DFT-PBE predicts that NiGa2Se4 (#121) (under biaxial strain of +1% in the (001) plane, other dimensions fixed) has an average nearest-neighbor distance of 2.406 Å, a smallest first-neighbour distance of selenium of 2.378 Å and a maximum distance from Se to its first-shell neighbors of 2.474 Å.
rVV10 gives WMoS6 (#38) (under biaxial strain of +4.5% in the (001) plane, other dimensions fixed) an average nearest-neighbor distance of 2.280 Å, a smallest first-neighbour distance of tungsten of 2.141 Å and a maximum distance from W to its first-shell neighbors of 2.478 Å.
DFT (LDA) predicts that TaTiSi2 (#65) (under biaxial strain of +1.6% in the (010) plane, other dimensions fixed) has an average nearest-neighbor distance of 2.582 Å, a smallest first-neighbour distance of silicon of 2.564 Å and a maximum distance from Si to its first-shell neighbors of 2.952 Å.
DFT-PBE predicts that TiMoN2 (#187) (+2.4% axial strain along [1-100] at fixed cross-section) has an average nearest-neighbor distance of 2.153 Å, a smallest first-neighbour distance of nitrogen of 2.147 Å and a maximum distance from N to its first-shell neighbors of 2.179 Å.
DFT-PBE predicts that HgPdO2 (#53) (lattice fixed to that of CdPdO2) has an average nearest-neighbor distance of 2.078 Å and a ⟨d⟩ from the Hg site to its 4 NNs of 2.284 Å.
DFT-PBE predicts that a sheet of InTe (+0.5% uniaxial strain in its plane, at right angles to a shortest lattice vector) has an average nearest-neighbor distance of 2.855 Å, a thickness between the outermost atoms of 5.592 Å, a smallest first-neighbour distance of indium of 2.825 Å, a maximum distance from In to its first-shell neighbors of 2.889 Å and an in-plane strain perpendicular to the loading direction of -0.119 %.
DFT-PBE gives Mg3Zn2O5 (R-3m) (+3% uniaxial strain along [0001], other dimensions held) an average nearest-neighbor distance of 2.156 Å, a smallest first-neighbour distance of magnesium of 2.137 Å and a maximum distance from Mg to its first-shell neighbors of 2.155 Å.
DFT-PBE gives YHf2Ta (#25) (lattice fixed to that of YHf2V) an average nearest-neighbor distance of 3.044 Å and a ⟨d⟩ from the Ta site to its 12 NNs of 3.149 Å.
PBE+D3(BJ) gives Na4SrSe2F2 (P4/mmm) (on the lattice of Na4SrTe2F2) an average nearest-neighbor distance of 2.600 Å and a first-shell ⟨d⟩ at the Se site of 2.966 Å.
DFT-PBE predicts that Ga5AlN6 (#157) (under biaxial strain of +1.5% in the (0001) plane, other dimensions fixed) has an average nearest-neighbor distance of 1.959 Å, a smallest first-neighbour distance of nitrogen of 1.920 Å and a maximum distance from N to its first-shell neighbors of 1.998 Å.
DFT-PBEsol predicts that LiCd2Al2 (P4/nmm) (on the lattice of LiAg2Al2) has an average nearest-neighbor distance of 2.647 Å and a first-shell ⟨d⟩ at the Cd site of 2.748 Å.
DFT-PBEsol gives CrSeO4 (C2/c) (on the lattice of PdSeO4) an average nearest-neighbor distance of 1.729 Å and a ⟨d⟩ from the Cr site to its 4 NNs of 1.969 Å.